DFT results

Formula & Space group & Case & Theory & Result \\
\hline
ZrSe & P6$_3$mc & - & SevenNet-0 (machine-learned potential) & E − E(P-6m2) 380.0 meV/atom \\
ZrMo$_2$SiC$_4$ & P3m1 & (10-10) biaxial strain, ε = -0.5% & PET-OMat-S (machine-learned potential) & strain-induced change in total energy 0.562 meV/atom; avg. in-plane stress (+ = tension) -1.356 GPa \\
Mg$_3$Sc$_4$Zr & P4/mmm & - & DFT (PBEsol) & average volume per atom 22.8 Å³/atom \\
MnP-type NiSi & Pnma & -3% uniaxial strain along [001] & hybrid DFT (HSE06) & DOS near E$_F$ (about ±0.2 eV) 0.185 states/eV per atom \\
SrTe2O6 & R3 & - & HSE06+D3 & D$_{calc}$ 5.372 g cm⁻³; average nearest-neighbor distance ⟨d$_{NN}$⟩ 1.981 Å; lattice parameter a 5.959 Å; cell length c 13.23 Å; mean interatomic distance between tellurium and its 3 nearest neighbouring atoms 1.916 Å \\
Fr$_2$AgCl$_5$ & P4/mmm & - & v2-sregTM & DOS near E$_F$ (about ±0.2 eV) 0.508 states/eV per atom \\
Cs$_2$AlH$_5$ & P4/mmm & - & DFT (LDA) & hole effective mass (harmonic mean over directions) 0.919 m_e \\
ZrTi$_3$B$_2$S$_2$ & P3m1 & - & SevenNet-0 (machine-learned potential) & elastic tensor component C$_{44}$ 100.5 GPa; Hill-averaged Poisson ratio 0.314; longitudinal sound velocity v$_l$ (polycrystalline) 7.334 km s⁻¹; S-wave velocity of the polycrystalline material 3.818 km s⁻¹; θ$_D$^el 527.8 K \\